First-principles data

Calculations on Bi$_3$NbO$_5$Cl$_4$ (#11) with r2SCAN+rVV10 yield a D$_{calc}$ of 6.41 g/cm^3, an energy above the convex hull of competing phases of 76 meV per atom and an energy of cohesion of 4.38 eV atom⁻¹.